First-principles data

The reaction Hf(MeCp)2Me(OMe) → Hf(MeCp)2(OMe)* + Me* (Hf(MeCp)2Me(OMe) = methoxo(methyl)bis(methylcyclopentadienyl)hafnium) at a full inhibitor layer of butanethiol (bound by BuSH → C4H9S* + ½ H2; 5.7 per nm²) on bare (0001) face of ruthenium (cell footprint 1.57 nm²) was studied in r2SCAN+rVV10 (remark: not checked against measurements; a surface atom is drawn up, over an unknown barrier; from a constrained structure, not a true saddle; the inhibitors move aside, over an unknown barrier), where its apparent activation energy relative to the separated reactants equals 5.92 eV, its ΔE‡ (from the adsorbed state) equals 6.51 eV and its ETS(inhibited) − ETS(uninhibited), each at its best site equals 7.63 eV. A metal with a share of the trapped electrons at interstitial H (charge -1; with two electrons trapped on metals) in glassy InGaZnO4 was studied in DFT (r2SCAN) (remark: such values missed their lab check; a learned potential made the glass; some sites may ionize in a larger cell; some sites include a lasting rearrangement of the glass; most sites are probably less stable than at charge +1), where its mean absolute ⁷¹Ga NQCC (C_Q) across 18 sites where that atom is Ga equals 19.6 MHz, its lower end of the range of unsigned ⁷¹Ga quadrupole couplings C_Q at 18 such gallium sites equals 6.8 MHz, its ⁷¹Ga QCC magnitude (C_Q), max. of 18 sites where the metal is Ga equals 35.2 MHz and its 1σ variability of the ⁷¹Ga QCC magnitude (C_Q) among 18 Ga sites equals 6.7 MHz. Within r2SCAN + Boltzmann transport with a constant mean free path, Ca2Os3B5 in C2 (r2SCAN structure, axes b < c < a) (remark: this method missed its lab check; the mean Hall coefficient's sign depends on the scattering that is assumed) is found to have an ordinary Hall coefficient R0 in the weak-field limit at 295 K, averaged over directions (negative for electron-like carriers) of -0.484 ×10⁻¹⁰ m³/C. Within RPBE//rev-vdW-DF2, the fragmentation of adsorbed SiI2CH3 into CH3 and SiI2 adspecies on Si-terminated TaSi2(10-12) is found to have an Ea from the adsorbed reactant of 0.96 eV. Within r2SCAN on r2SCAN+rVV10 geometries, a free-standing (001) slab of polar orthorhombic (Pca21) Hf0.5Zr0.5O2 with 12 cation layers (P along c, Hf and Zr ordered on alternate planes, 1×2 in-plane supercell, transfer of 1 O²⁻ per 53 Å² from the negative side to the positive side) (remark: not checked against measurements; rough, as the bare film leaves this phase) is found to have a reaction energy ΔEr for placing charges on the bare slab's two surfaces (per pair, exothermic if negative) of 1.514 eV. Within PBEsol ΔSCF on r2SCAN geometries, an added O atom (bonded to 2 Ti at 1.86 to 2.08 Å and 1 Zr at 1.99 Å; 1.7 Å into the amorphous ZrO2 from the electrode's outer plane) at interstitial O (1.7 Å into the amorphous ZrO2 from the electrode's outer plane) in a stack of metal-insulator-metal stack (amorphous ZrO2, TiN(001) electrodes, O excess of 5.2 atoms/nm²) (remark: atoms' shifts narrowly missed their lab check; one small model of the interface; includes a wider rearrangement of the stack; atoms move off their sites; the shift's zero is unsure by a few tenths of an eV) is found to have an O 1s core-level shift relative to the mean binding energy 3 to 5.5 Å from the metal in defect-free amorphous ZrO2 of -0.37 eV, an initial-state contribution to the O 1s core-level shift relative to the average line 3 to 5.5 Å from the metal in defect-free amorphous ZrO2 of 0.08 eV and an O 1s final-state shift relative to the mean line of defect-free amorphous ZrO2 between 3 and 5.5 Å from the metal of -0.45 eV. gaseous SnOI (name: iodooxotin) was studied in ωB97M-V//ωB97X-D3(BJ), where its I 5p character of the vertically ionized orbital equals 65 %, its Sn 5s character of the vertically ionized orbital equals 12 %, its O 2p character of the vertically ionized orbital equals 10 %, its Sn 5p character of the vertically ionized orbital equals 10 % and its RMS radius of the orbital vacated by vertical ionization equals 2.1 Å. Within RPBE on rescaled r2SCAN geometries, a free-standing 0.48 nm diameter [2-1-10] nanowire of molybdenum phosphide (MoP) in P-6m2, hexagonal (4 atoms per unit cell, composition Mo2P2) is found to have an electronic density of states at the Fermi energy, N(EF) of 1.30 states/(eV atom). Within r2SCAN+rVV10, GaN (wurtzite), Sc content 12.5% of cation sites (zero pressure, one Ga42Sc6N48 SQS) is found to have a mean BEC of Ga perpendicular to c of 2.66 e, an average Born effective charge of Ga along the c axis of 2.78 e, a mean BEC of Sc perpendicular to c of 3.00 e, an average Born effective charge of Sc along the c axis of 3.26 e, a mean BEC of N perpendicular to c of -2.70 e and an average Born effective charge of N along the c axis of -2.84 e. planar-constrained hexagonal h-GaN with 4.17% of the cations replaced by B (epitaxially strained to the (0001) plane of the wurtzite phase at -3% biaxial strain, single Ga46B2N48 SQS) was studied in r2SCAN+rVV10 (remark: not checked against measurements), where its energy referenced to the wurtzite film equals 645.8 meV per formula unit. Within PBEsol on rescaled r2SCAN geometries, the Ti-Ti pair (Ti on Mo's site) in molybdenum (Mo) in Im-3m, cubic (108-site supercell, pair separation 4.47 Å, lattice-site separation 4.46 Å, 2 common host neighbors) (remark: the same calculation in r2SCAN missed its lab check on indium's pairs in Cu and Ag) is found to have a binding energy Eb (positive values indicate an attractive interaction) of -0.045 eV. near-interfacial V_O in an amorphous HfO2/SiO2 bilayer, both layers amorphous (2.7 Å into the amorphous HfO2 from interface 1, total charge +1, reaction: H in the O vacancy → the vacancy + H on a nearby anion) was studied in HISS (remark: one path at one site in one model; not checked against measurements), where its barrier for the forward reaction equals 3.34 eV, its ETS − EFS equals 0.31 eV and its ΔE = E_final − E_initial equals 3.03 eV.